Simulation summary

| Compound | Symmetry | Theory | Formation energy [eV/atom] |
|---|---|---|---|
| BiKTe2 | #166 | PBEsol | -0.60 |